| Formula | Method | Remark | Activation barrier relative to the adsorbed reactant [eV] |
|---|---|---|---|
| decomposition of surface-bound CH3C(C)C(CH)(CH3)O to surface-bound CH3C(C)C(C)(CH3)O and hydrogen adatom on Ru(0001) | r²SCAN+rVV10//rev-vdW-DF2 | the same calculation in rev-vdW-DF2 missed its lab check | 0.23 |